DFT results

Task: estimate the transition-state theory on r2SCAN+rVV10 result for an In monomer at a close-packed step on Ag(100) (remark: this method missed its lab check on barriers; the prefactor is assumed, and may be tenfold off).
Answer: rate per path of descending the step by exchange (25 °C) 1.6e+06 s⁻¹, rate per path of descending the step by exchange (100 °C) 2.7e+07 s⁻¹, rate per path of descending the step by exchange (250 °C) 7e+08 s⁻¹ and rate per path of descending the step by exchange (400 °C) 4.3e+09 s⁻¹

Q: What does transition-state theory on r2SCAN+rVV10 give for Rh/Al(111) (single adatom, B step, triangular microfacet) (remark: this method missed its lab check on barriers; the adatom is metastable, as it's lower once it enters or rearranges the surface; the prefactor is assumed, and may be tenfold off; only a scale, as the barrier is under 3 kT)?
A: The rate per path of descending the step by exchange (25 °C) is 1.3e+12 s⁻¹, the rate per path of descending the step by exchange (100 °C) is 1.5e+12 s⁻¹, the rate per path of descending the step by exchange (250 °C) is 1.8e+12 s⁻¹ and the rate per path of descending the step by exchange (400 °C) is 2e+12 s⁻¹.

Task: estimate the transition-state theory on RPBE with PBEsol's prefactor result for a single Hf adatom at a B step (with a triangular microfacet) of Ti(0001) (remark: the same calculation in r2SCAN+rVV10 missed its lab check on barriers; the adatom is metastable, as it's lower once it enters or rearranges the surface; the prefactor is assumed, and may be tenfold off).
Answer: rate per path of descending the step by exchange (25 °C) 190000 s⁻¹, rate per path of descending the step by exchange (100 °C) 4.8e+06 s⁻¹, rate per path of descending the step by exchange (250 °C) 1.8e+08 s⁻¹ and rate per path of descending the step by exchange (400 °C) 1.4e+09 s⁻¹

Task: estimate the transition-state theory on PBEsol result for a single Cu adatom at a B step (with a triangular microfacet) of Zr(0001) (remark: the same calculation in r2SCAN+rVV10 missed its lab check on barriers; the prefactor is assumed, and may be tenfold off).
Answer: rate per path of descending the step by exchange (25 °C) 1e+08 s⁻¹, rate per path of descending the step by exchange (100 °C) 7.3e+08 s⁻¹, rate per path of descending the step by exchange (250 °C) 6.9e+09 s⁻¹ and rate per path of descending the step by exchange (400 °C) 2.4e+10 s⁻¹